When Co2GeSi (P21, No. 4) ([100] axis strained uniaxially by -1%) is calculated with DFT (PBEsol), the unit-cell parameter a is 4.430 Å, the lattice constant b is 4.489 Å, the unit cell dimension c is 4.501 Å, the mass per unit volume is 8.110 g cm⁻³, the average nearest-neighbor distance is 2.317 Å and the shortest Co–neighbor distance in the first coordination shell is 2.303 Å.
When Pd3Fe (Pmmn, No. 59) is calculated with MEAM (force field), the lowest Γ-point phonon frequency excluding acoustic modes (imaginary reported as negative) is 88.21 cm⁻¹.
When CdHgTe2 (P-4m2, No. 115) (+2% strain along the [100] axis, no transverse cell relaxation) is calculated with Stillinger-Weber (force field), the total energy per atom referenced to zero strain is 2.786 meV per atom and the axial stress under uniaxial loading (tensile positive) is 1.306 GPa.
When Cu2SnS3 (Cm, No. 8) ([100] axis strained uniaxially by -1%) is calculated with SevenNet-l3i5 (machine-learned potential), the total energy per atom referenced to zero strain is 0.337 meV per atom and the axial stress under uniaxial loading (tensile positive) is -0.521 GPa.